Simulation summary

Ag2HgSiSe4 in I-42m
functional: a fit to the RPA's screening (on r²SCAN's bands)
inverse range of the screening: 1.19 Å⁻¹

Na2CuTaSe4 in P-42m
functional: a fit to the RPA's screening (on r²SCAN's bands)
inverse range of the screening: 1.05 Å⁻¹